| Crystal | Symmetry | Case | Functional | Remark | Surface formation energy [J m⁻²] |
|---|---|---|---|---|---|
| Zr8Au | I4/mmm | (110) surface, 13.5 Å film | HSE06 | doubtful: it includes the strain energy of another functional's geometry | 1.8 |
| LaPd4Sn6 | I-42m, no. 121 | (001) facet, 15.0 Å film | HSE06 | doubtful: it includes the strain energy of another functional's geometry | 0.6 |
| Zr2Ir6B | Fm-3m, no. 225 | (111) facet, 9.3 Å film | MACE-MPA-0 (machine-learned potential) | - | 2.4 |
| YRh2Sn | I4/mmm, no. 139 | (100) facet, 6.7 Å film | PBEsol | - | 1.4 |
| PdAuSn | I4mm | (110) surface, 15.0 Å film | MACE-MPA-0 (machine-learned potential) | - | 0.5 |
| YGa3 | Pm-3m, no. 221 | (111) facet, 7.3 Å film | PET-OMAD-S (machine-learned potential) | - | 1.0 |
| BaMgH4 | Cmcm, no. 63 | (110) facet, 11.8 Å film | PBEsol | - | 0.6 |
| NiPS | Pca21 | (010) surface, 11.0 Å film | PBEsol | - | 0.4 |
| WMn2Al | Fm-3m | (110) surface, 8.3 Å film | LDA | doubtful: it includes the strain energy of another functional's geometry | 3.3 |
| Rb2SnZn2Te4 | C2/m, no. 12 | (010) facet, 6.7 Å film | r2SCAN | - | 0.3 |
| Pt2PdCu3 | P4/mmm | (110) surface, 7.7 Å film | LDA | doubtful: it includes the strain energy of another functional's geometry | 2.4 |
| Ni3Cu2Ga | Cmmm | (100) surface, 7.3 Å film | HSEsol+SOC | doubtful: it includes the strain energy of another functional's geometry | 2.0 |
| Ti2Co3Ge | P63/mmc, no. 194 | (10-10) facet, 8.3 Å film | PBEsol | - | 2.8 |
| CrPd3Au | C2/c, no. 15 | (110) facet, 8.6 Å film | r2SCAN+rVV10 | not the ground state; doubtful: it includes the strain energy of another functional's geometry | 1.9 |
| Zr4Mn | I4/m, no. 87 | (101) facet, 8.9 Å film | HSE06 | doubtful: it includes the strain energy of another functional's geometry | 2.2 |
| La2CoCuO6 | R-3, no. 148 | (11-20) facet, 10.9 Å film | PBEsol | doubtful: the cell isn't fully relaxed | 1.0 |
| GaAlSSe2 | Cc | (010) surface, 23.0 Å film | PBEsol | - | 0.4 |
| TiTaMo3 | Fmm2, no. 42 | (010) facet, 9.1 Å film | PET-MAD-S 1.6 (machine-learned potential) | - | 2.6 |
| KNa2Sb | Fm-3m, no. 225 | (110) facet, 13.6 Å film | HSE06 | doubtful: it includes the strain energy of another functional's geometry | 0.4 |
| magnesium sesquicarbide | Pnnm, no. 58 | (001) facet, 9.3 Å film | HSE06 | - | 1.1 |
| baddeleyite-type TaNO | - | (100) facet, 9.8 Å film | PBEsol | - | 1.4 |
| PtZn3 | I4/mmm | (100) surface, 3.7 Å film | MACE-MPA-0 (machine-learned potential) | - | 0.9 |
| Hf4AuSnN2 | P-6m2, no. 187 | (11-20) facet, 8.1 Å film | HSE06 | doubtful: it includes the strain energy of another functional's geometry | 1.7 |
| tin(II) sulfide | P4/nmm, no. 129 | (110) facet, 8.8 Å film | LDA | doubtful: it includes the strain energy of another functional's geometry | 0.3 |